DFT results

compound, case, functional, remark, IR intensity per cell from the dynamic dipole normal to the surface [km/mol]
α-cristobalite SiO2(101) with 4.9 single silanols per nm², "band of the rock of NH2 bonded to N (mixed with the bend of NH bonded to Mo and N; one mode per cell) at the reacting site after the step O-MoCl4* + N2H4 → O-MoCl3(NHNH2)* + HCl (earlier: MoCl5 binds at O-H and loses Cl as HCl), 1.6 nm² cell", DFT (PBEsol), not checked against measurements; the product may have lower forms, 0.6